With rSCAN, we obtain for the (001) surface of AlN (Fm-3m) (4.0 Å film) an E_vac − E_VBM of 5.15 eV. Experiment gives AlN (P63mc) an ionisation energy of 9.5 eV (air-exposed epitaxial film, unchanged after sputter and anneal, synchrotron ARUPS).
Calculations on the Na2SO4-V(0 1 0) surface (12.2 Å thick) with PBEsol yield an EA of 1.98 eV.
Calculations on ordered Al0.25In0.75Sb (P-43m, #215) with AM05 (remark: doubtful: it includes the strain energy of another functional's geometry) yield an alloy formation enthalpy from the F-43m parent compounds InSb and AlSb of 6.277 meV per atom.
Calculations on ordered Li4Si0.5Ge0.5O4 (Amm2, #38) with HSE06 yield a computed electronic band gap of 6.53 eV.
With MACE-MPA-0 (machine-learned potential), we obtain for the CoPtSi4(1 0 1) surface (P4/mmm, #123) (6.4 Å thick) a specific surface energy of 1.16 J m-2.
Calculations on a substitutional N impurity at the O site (N_O) in B6O (R-3m, #166) (25% N-doped) with PBEsol (remark: doubtful: the moment doesn't fit the electron count, so bands are partly filled on this k-mesh) yield a total spin magnetic moment of the cell of 0.899 μB and a largest local magnetic moment (spin contribution) of 0.167 μB.
With HSE06, we obtain for Sc3Ga5BAl3N12 (P31m, #157) a computed electronic band gap of 3.52 eV.
Calculations on the Na(0 0 1) surface (Pm-3n, #223) (4.1 Å thick) with PW91 yield a N(E) within ~0.2 eV of EF of 0.983 states/eV per atom.
With PBE, we obtain for the neutral Br self-interstitial (Br_i) in vacancy-ordered double perovskite Rb2PtBr6 (Fm-3m, #225) (36 atoms/cell) a largest atomic shift in the host crystal of 0.692 Å.
Calculations on a 2D slab of ordered Zr0.5Ti0.5PCl with r2SCAN+D3(BJ) (remark: doubtful) yield an EA of 4.84 eV.
With PBE, we obtain for a neutral Co-on-Li antisite (Co_Li) in layered LiCoO2 (R-3m, #166) (biaxially strained by +2% in the (0001) plane, cell of 28 atoms) an average outward breathing displacement of the defect's nearest neighbours of -0.040 Å and a largest atomic shift in the host crystal of 0.055 Å.
With GFN1-xTB (tight binding), we obtain for Ge7C (P-43m, #215) an empirical-model Hv of 5.548 GPa, a longitudinal wave velocity of the polycrystalline aggregate of 5.116 km s⁻¹, a speed of sound (shear waves, polycrystal) of 2.689 km s⁻¹ and a ΘD (elastic) of 323.2 K.
With LDA, we obtain for Fe3NiB2 (Fmm2) a N(E) within ~0.2 eV of EF of 0.858 states/eV per atom, a spin polarisation near the Fermi level of -21.22 % and a largest local magnetic moment (spin contribution) of 1.833 μB.
With HSE06@PBE, we obtain for a sheet of WSSe a computed electronic band gap of 2.32 eV.
Calculations on RuRh (P4/mmm, #123) with PBEsol yield a ΘD (elastic) of 554.3 K.
With HSE06, we obtain for the SrMg2FeH8(10-10) surface (P-3m1, #164) (7.8 Å thick) (remark: doubtful) an E_vac − E_VBM of 5.42 eV.